Relaxed structures from a DFT study of the etch step *AlF + HCl(g) → *AlF-Cl + H (on 1 N), where Cl is shared with Al (HCl splitting its H-Cl bond) on AlN(0001), with three F for every four top Al atoms

They can include metastable forms, forms that only their symmetry keeps from distorting, and reference structures, such as a clean host or a free molecule. Many lattices were held, and may come from another functional. Learned potentials proposed many of the starting structures, and made any amorphous part.

A slab (48 Al, 1 Cl, 9 F, 10 H and 48 N atoms), relaxed in r2SCAN+rVV10 with the first 57 atoms held:
116
Lattice="10.7517 0 0 -5.3759 9.3113 0 0 0 27.5" pbc="T T F"
H 1.787 0.009 6
H -0.885 1.552 6
H 1.787 3.095 6
H 7.163 3.113 6
H 4.49 4.656 6
H 1.787 6.216 6
H 7.163 6.198 6
H -0.885 7.759 6
H 1.787 9.302 6
N 7.169 0.002 7.022
N 4.48 1.552 7.022
N 9.854 1.552 7.023
N 1.793 3.105 7.023
N 7.169 3.102 7.022
N -0.896 4.656 7.022
N 4.478 4.656 7.023
N -3.583 6.209 7.022
N 1.793 6.206 7.023
N -0.898 7.759 7.023
N 4.48 7.759 7.022
N -3.583 9.309 7.023
Al 3.621 0.064 7.586
Al 0.896 1.552 7.617
Al 6.198 1.552 7.586
Al 3.621 3.04 7.586
Al -1.755 3.167 7.586
Al 0.823 4.656 7.586
Al 6.272 4.656 7.617
Al -1.755 6.144 7.586
Al 3.621 6.271 7.586
Al 0.896 7.759 7.617
Al 6.198 7.759 7.586
Al 3.621 9.248 7.586
N 3.584 0 9.481
N 8.96 0 9.481
N 0.896 1.552 9.481
N 6.272 1.552 9.481
N -1.792 3.104 9.481
N 3.584 3.104 9.481
N 0.896 4.656 9.481
N 6.272 4.656 9.481
N -1.792 6.207 9.481
N 3.584 6.207 9.481
N -4.48 7.759 9.481
N 0.896 7.759 9.481
Al 1.792 0 10.069
Al 7.168 0 10.069
Al -0.896 1.552 10.069
Al 4.48 1.552 10.069
Al 1.792 3.104 10.069
Al 7.168 3.104 10.069
Al -0.896 4.656 10.069
Al 4.48 4.656 10.069
Al -3.584 6.207 10.069
Al 1.792 6.207 10.069
Al -0.896 7.759 10.069
Al 4.48 7.759 10.069
N 4.505 1.552 11.948
N 1.799 3.068 11.924
N 7.176 3.115 11.948
N -0.903 4.637 11.928
N 4.452 4.66 11.939
N -3.576 6.231 11.914
N -0.881 7.775 11.931
N 7.169 0.009 11.975
N 9.845 1.558 11.981
N 1.785 6.223 11.961
N 4.477 7.737 11.997
N -3.595 9.303 11.958
Al 3.588 3.083 12.546
Al 0.899 4.628 12.476
Al 6.265 4.683 12.468
Al -1.775 6.214 12.49
Al 3.589 0.01 12.552
Al 0.892 1.539 12.579
Al 6.289 1.579 12.616
Al 8.947 3.119 12.623
Al 3.561 6.189 12.629
Al -4.473 7.746 12.607
Al 0.886 7.779 12.597
Al 3.584 9.302 12.601
N 0.905 4.57 14.296
N 6.239 4.773 14.27
N -1.742 6.211 14.32
N 3.584 0.024 14.412
N 3.587 3.065 14.417
N 0.892 1.526 14.469
N 6.321 1.637 14.522
N -4.441 7.717 14.539
N 0.858 7.786 14.508
N 3.601 9.29 14.488
N -1.809 3.162 14.581
N 3.501 6.131 14.603
Al 1.808 3.094 14.997
Al 4.54 4.554 14.992
Al -0.818 4.757 15.005
Al -3.468 6.135 14.993
Al 1.608 6.136 15.019
Al 7.175 0.033 15.115
Al 4.503 1.549 15.1
Al 9.841 1.559 15.056
Al 7.061 3.332 15.144
Al 4.471 7.715 15.139
Al -0.978 7.763 15.064
Al -3.549 9.3 15.054
F 5.451 3.698 16.318
F 7.743 4.909 16.288
F 0.185 5.794 16.268
F -1.856 7.625 16.524
F 1.79 3.391 16.645
F 4.398 1.262 16.733
F -0.783 1.56 16.774
F 4.552 7.583 16.799
F 1.845 9.276 16.774
H 0.381 0.908 17.213
Cl 1.59 0.235 17.329

A slab (48 Al, 1 Cl, 9 F, 10 H and 48 N atoms), relaxed in r2SCAN+rVV10 with the first 57 atoms held:
116
Lattice="10.7517 0 0 -5.3759 9.3113 0 0 0 27.5" pbc="T T F"
H 1.787 0.009 6
H -0.885 1.552 6
H 1.787 3.095 6
H 7.163 3.113 6
H 4.49 4.656 6
H 1.787 6.216 6
H 7.163 6.198 6
H -0.885 7.759 6
H 1.787 9.302 6
N 7.169 0.002 7.022
N 4.48 1.552 7.022
N 9.854 1.552 7.023
N 1.793 3.105 7.023
N 7.169 3.102 7.022
N -0.896 4.656 7.022
N 4.478 4.656 7.023
N -3.583 6.209 7.022
N 1.793 6.206 7.023
N -0.898 7.759 7.023
N 4.48 7.759 7.022
N -3.583 9.309 7.023
Al 3.621 0.064 7.586
Al 0.896 1.552 7.617
Al 6.198 1.552 7.586
Al 3.621 3.04 7.586
Al -1.755 3.167 7.586
Al 0.823 4.656 7.586
Al 6.272 4.656 7.617
Al -1.755 6.144 7.586
Al 3.621 6.271 7.586
Al 0.896 7.759 7.617
Al 6.198 7.759 7.586
Al 3.621 9.248 7.586
N 3.584 0 9.481
N 8.96 0 9.481
N 0.896 1.552 9.481
N 6.272 1.552 9.481
N -1.792 3.104 9.481
N 3.584 3.104 9.481
N 0.896 4.656 9.481
N 6.272 4.656 9.481
N -1.792 6.207 9.481
N 3.584 6.207 9.481
N -4.48 7.759 9.481
N 0.896 7.759 9.481
Al 1.792 0 10.069
Al 7.168 0 10.069
Al -0.896 1.552 10.069
Al 4.48 1.552 10.069
Al 1.792 3.104 10.069
Al 7.168 3.104 10.069
Al -0.896 4.656 10.069
Al 4.48 4.656 10.069
Al -3.584 6.207 10.069
Al 1.792 6.207 10.069
Al -0.896 7.759 10.069
Al 4.48 7.759 10.069
N 4.499 1.577 11.939
N 1.778 3.08 11.946
N -0.888 4.637 11.932
N 4.45 4.665 11.925
N 7.154 6.221 11.927
N -0.875 7.737 11.914
N -3.584 9.301 11.948
N 7.148 0.011 11.996
N -0.886 1.544 11.975
N 7.18 3.104 11.962
N 1.786 6.224 11.958
N 4.492 7.767 11.983
Al 3.564 3.11 12.545
Al 6.247 4.668 12.484
Al -1.794 6.189 12.491
Al -1.766 9.303 12.459
Al 8.951 0.004 12.601
Al 0.909 1.524 12.621
Al 6.266 1.582 12.628
Al -1.771 3.103 12.591
Al 0.902 4.647 12.551
Al 3.575 6.218 12.573
Al -4.461 7.763 12.624
Al 0.88 7.76 12.614
N 6.193 4.693 14.302
N -1.813 6.162 14.322
N -1.677 9.282 14.262
N 3.548 3.12 14.416
N 0.917 4.643 14.411
N 0.943 1.469 14.525
N -1.753 3.122 14.504
N 3.563 6.224 14.466
N 0.839 7.747 14.544
N 3.556 9.308 14.489
N 6.245 1.661 14.604
N -4.419 7.747 14.584
Al 4.36 1.55 14.988
Al 7.196 3.299 15.02
Al 4.462 4.647 14.997
Al 7.219 6.091 15.015
Al -1.018 7.699 14.987
Al 7.134 0.03 15.143
Al -0.873 1.53 15.116
Al 1.778 3.086 15.101
Al -0.853 4.72 15.063
Al 1.764 6.181 15.055
Al 4.492 7.769 15.055
Al -3.333 9.295 15.142
F 3.158 1.181 16.313
F 7.613 4.708 16.272
F -2.297 7.906 16.287
F -0.534 5.526 16.532
F 4.727 4.506 16.646
F 1.593 3.323 16.735
F 6.99 0.025 16.803
F 9.797 1.532 16.775
F 4.427 7.663 16.773
H 3.276 6.972 17.217
Cl 2.094 6.261 17.331

A slab (48 Al, 1 Cl, 9 F, 10 H and 48 N atoms), relaxed in r2SCAN+rVV10 with the first 57 atoms held:
116
Lattice="10.7517 0 0 -5.3759 9.3113 0 0 0 27.5" pbc="T T F"
H 1.787 0.009 6
H -0.885 1.552 6
H 1.787 3.095 6
H 7.163 3.113 6
H 4.49 4.656 6
H 1.787 6.216 6
H 7.163 6.198 6
H -0.885 7.759 6
H 1.787 9.302 6
N 7.169 0.002 7.022
N 4.48 1.552 7.022
N 9.854 1.552 7.023
N 1.793 3.105 7.023
N 7.169 3.102 7.022
N -0.896 4.656 7.022
N 4.478 4.656 7.023
N -3.583 6.209 7.022
N 1.793 6.206 7.023
N -0.898 7.759 7.023
N 4.48 7.759 7.022
N -3.583 9.309 7.023
Al 3.621 0.064 7.586
Al 0.896 1.552 7.617
Al 6.198 1.552 7.586
Al 3.621 3.04 7.586
Al -1.755 3.167 7.586
Al 0.823 4.656 7.586
Al 6.272 4.656 7.617
Al -1.755 6.144 7.586
Al 3.621 6.271 7.586
Al 0.896 7.759 7.617
Al 6.198 7.759 7.586
Al 3.621 9.248 7.586
N 3.584 0 9.481
N 8.96 0 9.481
N 0.896 1.552 9.481
N 6.272 1.552 9.481
N -1.792 3.104 9.481
N 3.584 3.104 9.481
N 0.896 4.656 9.481
N 6.272 4.656 9.481
N -1.792 6.207 9.481
N 3.584 6.207 9.481
N -4.48 7.759 9.481
N 0.896 7.759 9.481
Al 1.792 0 10.069
Al 7.168 0 10.069
Al -0.896 1.552 10.069
Al 4.48 1.552 10.069
Al 1.792 3.104 10.069
Al 7.168 3.104 10.069
Al -0.896 4.656 10.069
Al 4.48 4.656 10.069
Al -3.584 6.207 10.069
Al 1.792 6.207 10.069
Al -0.896 7.759 10.069
Al 4.48 7.759 10.069
N 4.491 1.571 11.935
N 1.81 3.082 11.942
N 7.156 3.1 11.941
N -0.932 4.637 11.917
N 4.462 4.696 11.931
N -3.572 6.188 11.917
N 1.746 6.213 11.931
N -0.859 1.56 12.019
N -0.888 7.784 11.955
N 4.47 7.763 11.964
N -3.587 9.294 11.978
N 1.828 9.29 11.981
Al 6.283 1.533 12.546
Al 3.608 3.132 12.543
Al 0.855 4.632 12.483
Al 6.253 4.66 12.518
Al -1.774 6.205 12.529
Al 6.273 7.709 12.494
Al 3.593 0.036 12.584
Al 8.936 3.109 12.608
Al 3.518 6.227 12.554
Al 0.888 7.759 12.617
Al 9 0.011 12.651
Al 0.956 1.545 12.662
N 0.78 4.584 14.292
N 3.689 0.139 14.435
N 6.321 1.513 14.406
N 3.656 3.222 14.415
N 6.209 4.7 14.364
N -1.755 6.22 14.375
N 3.389 6.265 14.426
N 6.239 7.55 14.403
N 8.849 3.119 14.505
N 0.861 7.759 14.545
H -4.216 8.517 14.515
N 9.083 0.016 14.62
N 1.081 1.593 14.598
Al 7.021 3.144 15.015
Al 1.875 3.291 14.991
Al 4.453 4.822 15.049
Al -3.468 6.052 15.035
Al -0.991 7.795 15.015
Al 4.58 1.738 15.082
Al 1.571 6.068 15.079
Al 4.485 7.632 15.106
Al 1.828 9.31 15.079
Al -0.749 1.71 15.154
Al -0.902 4.657 15.192
Al 2.282 0.402 15.667
F 5.679 2.986 16.306
F 2.382 4.531 16.285
F 0.074 5.855 16.326
F 4.942 6.163 16.331
F -0.332 3.041 16.399
F -2.843 5.056 16.384
F -2.121 8.074 16.433
F 3.353 1.542 16.546
F 7.148 0.067 16.76
Cl -4.817 9.211 17.052

A slab (48 Al, 1 Cl, 9 F, 10 H and 48 N atoms), relaxed in r2SCAN+rVV10 with the first 57 atoms held:
116
Lattice="10.7517 0 0 -5.3759 9.3113 0 0 0 27.5" pbc="T T F"
H 1.787 0.009 6
H -0.885 1.552 6
H 1.787 3.095 6
H 7.163 3.113 6
H 4.49 4.656 6
H 1.787 6.216 6
H 7.163 6.198 6
H -0.885 7.759 6
H 1.787 9.302 6
N 7.169 0.002 7.022
N 4.48 1.552 7.022
N 9.854 1.552 7.023
N 1.793 3.105 7.023
N 7.169 3.102 7.022
N -0.896 4.656 7.022
N 4.478 4.656 7.023
N -3.583 6.209 7.022
N 1.793 6.206 7.023
N -0.898 7.759 7.023
N 4.48 7.759 7.022
N -3.583 9.309 7.023
Al 3.621 0.064 7.586
Al 0.896 1.552 7.617
Al 6.198 1.552 7.586
Al 3.621 3.04 7.586
Al -1.755 3.167 7.586
Al 0.823 4.656 7.586
Al 6.272 4.656 7.617
Al -1.755 6.144 7.586
Al 3.621 6.271 7.586
Al 0.896 7.759 7.617
Al 6.198 7.759 7.586
Al 3.621 9.248 7.586
N 3.584 0 9.481
N 8.96 0 9.481
N 0.896 1.552 9.481
N 6.272 1.552 9.481
N -1.792 3.104 9.481
N 3.584 3.104 9.481
N 0.896 4.656 9.481
N 6.272 4.656 9.481
N -1.792 6.207 9.481
N 3.584 6.207 9.481
N -4.48 7.759 9.481
N 0.896 7.759 9.481
Al 1.792 0 10.069
Al 7.168 0 10.069
Al -0.896 1.552 10.069
Al 4.48 1.552 10.069
Al 1.792 3.104 10.069
Al 7.168 3.104 10.069
Al -0.896 4.656 10.069
Al 4.48 4.656 10.069
Al -3.584 6.207 10.069
Al 1.792 6.207 10.069
Al -0.896 7.759 10.069
Al 4.48 7.759 10.069
N 4.51 1.562 11.913
N 1.799 3.087 11.949
N -0.919 4.615 11.942
N 4.48 4.682 11.913
N -3.581 6.235 11.933
N 1.761 6.208 11.944
N -0.892 7.756 11.909
N 1.774 0.026 11.97
N 7.172 0 11.957
N -0.888 1.54 12.039
N 7.173 3.115 11.981
N 4.492 7.73 11.972
Al 3.599 0.014 12.469
Al 3.622 3.122 12.499
Al 0.867 4.629 12.53
Al 6.258 4.695 12.54
Al -1.782 6.193 12.506
Al 0.874 7.767 12.549
Al 6.278 1.56 12.581
Al 3.547 6.182 12.577
Al -4.458 7.772 12.608
Al 3.587 9.266 12.561
Al 0.914 1.572 12.68
Al 8.95 3.095 12.69
N 3.662 0.036 14.283
N 3.722 3.151 14.321
N -1.756 6.221 14.337
N 0.839 4.583 14.376
N 6.238 4.78 14.374
N 0.817 7.78 14.431
N 6.27 1.554 14.494
N 3.431 6.141 14.46
N -4.416 7.797 14.548
N 3.498 9.01 14.461
N 8.891 3.127 14.649
N 1.047 1.649 14.66
H 9.389 0.478 14.844
Al 4.427 1.588 14.982
Al 2.03 3.281 15.009
Al 1.592 6.165 14.965
Al -1.001 7.772 14.955
Al 2.011 0.005 15.15
Al 6.991 3.211 15.066
Al -3.477 6.167 15.056
Al 4.546 7.506 15.072
Al 1.712 9.276 15.073
Al 4.49 4.664 15.221
Al -0.905 4.808 15.264
Al -0.513 2.173 15.589
F 5.617 3.417 16.344
F 2.765 4.283 16.349
F 0.152 6.108 16.279
F -2.347 8.039 16.291
F 3.345 1.413 16.384
F -2.73 5.197 16.403
F 4.998 6.282 16.382
F -0.26 3.6 16.606
F 1.631 9.222 16.744
Cl 10.166 0.618 17.123
